DFT results

* CsAuSe3 in C2/c: HISS+SOC computed energy gap 2.49 eV
* AlLuZnSeTe3 in #1: HSE12 computed energy gap 2.10 eV
* La4InGa3 in R-3m, (11-20) surface, 8.0 Å film: HSE06 computed energy gap 0.00 eV
* tungsten dinitride in #181, (10-11) face, 11.9 Å thick: HSE06 computed energy gap 0.55 eV
* intermetallic YScInAl in #216, (110) face, 12.5 Å thick: LDA computed energy gap 0.00 eV
* intermetallic MgSc4Al5 in #123, (101) face, 6.2 Å thick: PBEsol computed energy gap 0.00 eV
* Ba2SrWO6 (barium strontium tungsten oxide) in #12: r2SCAN+D3(BJ)-ATM computed energy gap 3.34 eV
* Ti3Mo5 in C2/m: r2SCAN computed energy gap 0.00 eV
* InGaAl3Sb5 (indium gallium aluminum antimonide) in #44, (010) face, 8.8 Å thick: HSEsol computed energy gap 1.21 eV
* intermetallic Fe3Co3Pt2Ni2 in #99: HSE06 computed energy gap 0.00 eV
* LaAgO (lanthanum silver oxide) in #129, (100) face, 6.0 Å thick: PBEsol computed energy gap 0.22 eV
* tetragonal double perovskite AuAgCs2Cl6, (100) face, 14.4 Å thick: vdW-DF3-opt2 computed energy gap 1.30 eV
* Mg2HfZn3 in P4/mmm, (110) surface, 8.9 Å film: PBEsol computed energy gap 0.00 eV
* intermetallic Ca2Mg2Cu in #166, (11-20) face, 10.4 Å thick: PBEsol computed energy gap 0.00 eV
* Ru3Pt2Ni in Cm, (010) surface, 5.4 Å film: HSE03 computed energy gap 0.00 eV
* LaVN2 (lanthanum vanadium nitride) in #152, (10-10) face, 11.2 Å thick: HSE12s computed energy gap 0.00 eV